- BeAl2O4 (Fd-3m): HSEsol calculated direct band gap 8.80 eV, theoretical density 3.78 g cm⁻³, formation energy with respect to competing phases 53 meV/atom [measured: BeAl2O4 (Pnma): band gap 9.0 eV (approximate value); BeAl2O4 (chrysoberyl, Pnma): density 3.7 g/cm³ (from specific gravity)]
- Sc18Al7N12 (P-62m): r²SCAN volume 14 Å³ per atom
- Li2PaI6 (#62): r²SCAN+rVV10 volume 36 Å³ per atom
- Sr2YFe3O8 (P4/mmm): r²SCAN+U theoretical density 5.31 g cm⁻³, formation energy with respect to competing phases -6 meV/atom
- Sr3Cl2F4 (#139): r²SCAN+rVV10 theoretical density 4.14 g cm⁻³, formation energy with respect to competing phases 2 meV/atom, cohesive energy 5.22 eV/atom
- barium bismuthate (#6): r²SCAN formation energy per atom -2.0 eV/atom
- Y7V8O24 (#1): r²SCAN bulk elastic modulus 192 GPa
- Bi3Ga5O12 (Ia-3d), (110) surface: r²SCAN surface energy σ 1.3 J/m²